Simulation summary

According to DFT-r2SCAN, tetragonal AlPS4 (No. 82) (+1.5% (001) biaxial strain) has a calculated band gap of 2.83 eV.
At the PBEsol+DMFT level, orthorhombic PdSbAs (No. 31) shows a calculated band gap of 0.00 eV.